Computed values

Crystal & Symmetry & System & Theory & Remark & Result & observed \\
\hline
In$_{5}$AlAs$_{6}$ & P$\bar{1}$, No. 2 & - & r²SCAN & - & lattice constant a 3.957 Å; lattice constant b 7.978 Å; lattice constant c 8.896 Å & - \\
SrAgCu & I$\bar{4}$m2, No. 119 & - & PET-MAD-S 1.6 (machine-learned potential) & - & elastic constant C44 17.83 GPa; Poisson's ratio (Hill average) 0.337; longitudinal speed of sound in a polycrystal 3.518 km/s; transverse speed of sound in a polycrystal 1.742 km/s; elastic Debye temperature 200.4 K & - \\
CaLaCo$_{4}$As$_{4}$ & P4/mmm, No. 123 & (101) face, film thickness 3.7 Å & r²SCAN & - & calculated band gap 0.0 eV & - \\
BaSO$_{4}$ (barium sulfate) & Pnma, No. 62 & (001) face, film thickness 7.1 Å & r²SCAN & - & ionization potential 7.0 eV & - \\
Li$_{2}$TlSbBr$_{6}$ & R$\bar{3}$, No. 148 & $\mathrm{Te_{Br}}$, sublattice concentration 1/18 & HSE06 & - & calculated widest gap near the Fermi level 1.910 eV; calculated gap between filled and empty levels 1.026 eV; net spin moment of the cell 1 μB; largest spin moment on one atom 0.536 μB & - \\
CrPd$_{3}$Au$_{2}$ & P2/m, No. 10 & $\mathrm{Ag_{Pd}}$ (next to 6 Au, 2 Cr and 4 Pd), sublattice concentration 1/12 & vdW-DF2 & doubtful: it includes the strain energy of another functional's geometry & substitution energy 0.1 eV & - \\
CrB-type manganese monoboride & - & (100) face, film thickness 5.8 Å & PBEsol+DMFT & - & largest lasting moment of a d shell in the paramagnet 3.439 μB; largest instantaneous moment of a d shell 3.619 μB & - \\
GaP (gallium phosphide) & P4$_{2}$/mnm, No. 136 & (001) face, film thickness 7.7 Å & HSE06 & - & ionization potential 6.0 eV & GaP (F-43m): ionisation energy 5.83 eV (photothreshold) \\